Computed values

We ran HSE06 on Ti$_{2}$PdB$_{2}$ (Cmmm) and found that its lowest ω$_{opt}$(Γ) (< 0 if imaginary) is 175.9 cm-1.
We ran PBEsol on RuPtO$_{4}$ (Cmmm) (at 6 GPa) (remark: without LO-TO splitting) and found that its highest optical phonon frequency at Γ is 757 cm-1.
We ran PBEsol on Al2PAs (Pmc21) (at 4 GPa) (remark: without LO-TO splitting) and found that its highest optical phonon frequency at Γ is 451 cm-1.
When C4O6 (P21/c) (at 4 GPa) is calculated with r²SCAN+D3(BJ), the computed bandgap is 4.18 eV.
We ran r²SCAN+SOC on HfNb$_{2}$C$_{2}$ (Immm) and found that its density of states N(E) averaged over approximately E$_{F}$ ± 0.2 eV is 0.284 states/eV per atom.
We ran r2SCAN on Y$_{4}$Te$_{3}$S$_{4}$ (C2/m) and found that its cell volume per atom is 27.9 Å³ per atom.
We ran r²SCAN0 on Sc$_{5}$AlN$_{6}$ (P2/m) and found that its computed bandgap is 2.13 eV.
We ran HSE06 on BaGa$_{4}$Al$_{3}$ (P4/mmm) and found that its cell volume per atom is 21.7 Å³ per atom.
We ran r2SCAN on BaSrMgB$_{2}$S$_{6}$ (Cm) and found that its highest Γ-point phonon frequency of the simulation cell is 860.4 cm-1.
We ran HSE12 on Cu$_{4}$Sb (I4/m) (remark: without LO-TO splitting) and found that its highest optical phonon frequency at Γ is 174 cm-1.
We ran LDA on PdNiSi (P4/nmm) and found that its density of states N(E) averaged over approximately E$_{F}$ ± 0.2 eV is 0.130 states/eV per atom.
When KSnFI2 (P21/m) (-3% biaxial strain in the (001) plane) is calculated with rVV10 (remark: without LO-TO splitting), the highest optical phonon frequency at Γ is 365 cm-1.